First-principles data

- Ge3S2Se2Te2 (P3m1): TASK mean density of states in a window of roughly ±0.2 eV centred on E_F 0.473 states/eV per atom
- WV2Ti (Immm): DFT (r2SCAN) mean density of states in a window of roughly ±0.2 eV centred on E_F 1.279 states/eV per atom, average v_F 3.198 10⁵ m/s, G_H 67.73 GPa, aggregate Young's modulus Y (VRH) 181.5 GPa, VRH Poisson's ratio 0.340, speed of sound (longitudinal, polycrystalline) 5.461 km s⁻¹